Simulation summary

α-cristobalite SiO₂(101) with a single-silanol density of 4.9 nm⁻², band of the skeletal bend at N bonded to two C and Hf (mixed with the Hf-N stretch of N bonded to two C and Hf; one mode per cell) at the reacting site after the step Hf-O-H* + Hf(NMe2)4 → Hf-O-Hf(NMe2)3* + HNMe2 (earlier: HfCl4 binds at O-H and loses Cl as HCl, then H2O replaces the grafted group's Cl with OH, releasing HCl (three times)), 1.6 nm² surface cell by rev-vdW-DF2 (remark: not checked against measurements; the product may have lower forms) -> infrared intensity (per cell, field normal to the surface) 0.5 km/mol
hydroxylated m-HfO₂(1̄11) surface (OH coverage: 2.3 nm⁻² terminal, 2.3 nm⁻² bridging), band of the symmetric N-C stretch of CH3 bonded to N (one mode per cell) at the reacting site after the step O-H* + SiMe2(NMe2)2 → O-SiMe2(NMe2)* + HNMe2, 1.3 nm² surface cell by r²SCAN+rVV10 (remark: not checked against measurements; the product may have lower forms) -> infrared intensity (per cell, field normal to the surface) 14 km/mol
β-Si3N4(0001) with 6.0 NH2 and 6.0 NH per nm², band of the wag of NH2 bonded to Hf and Si (mixed with the twist of NH2 bonded to Hf and Si; the higher in wavenumber of 2 such; one mode per cell) at the reacting site before the step N-HfCl(NH2)2* + NH3 → N-Hf(NH2)3* + HCl (earlier: HfCl4 binds at N-H and loses Cl as HCl, then NH3 replaces the grafted group's Cl with NH2, releasing HCl (twice)), 1.5 nm² cell by DFT (PBEsol) (remark: not checked against measurements; rough, from few k-points) -> infrared intensity (per cell, summed over both in-plane directions) 320 km/mol
Ru(0001), with a quarter layer of O in hcp hollows (2×2), band of the antisymmetric N-C stretch of CH3 bonded to N (mixed with the rock of CH3 bonded to N; the lower in wavenumber of 2 such; one mode per cell) at the reacting site after the step Hf(NMe2)4 → Hf(NMe2)3* + NMe2*, 1.0 nm² cell by rev-vdW-DF2 (remark: not checked against measurements; the product may have lower forms) -> infrared intensity (per cell, field normal to the surface) 0.2 km/mol